Calculated properties

| crystal | space group | method | remark | formation energy referenced to the Pmn21 phases of Ag3AsS4 and Na3AsS4 [meV atom⁻¹] |
|---|---|---|---|---|
| Na2AgAsS4 | Pmn21 | revTPSS | doubtful: it includes the strain energy of another functional's geometry | 7.211 |